Simulation summary

* In2Mn3O18Te3 (R32): DFT-r2SCAN E_form -1.5 eV/atom
* GaTeCl (Pca21): HSE06+D3 E_form -0.8 eV/atom
* B2HfNiO6 (C2/c): r2SCAN+U E_form -2.7 eV/atom
* B8Ni7Pd2 (C2/m): DFT-r2SCAN E_form -0.2 eV/atom
* Au7Cu11Si2 (C2/m): DFT-r2SCAN E_form 0.0 eV/atom
* Ca5Cd2O7 (R-3m): r2SCAN+rVV10 E_form -2.7 eV/atom
* Mg2O3V (Immm): r2SCAN+U E_form -2.7 eV/atom
* As3BiO6 (P-1): DFT-HSE06 E_form -1.2 eV/atom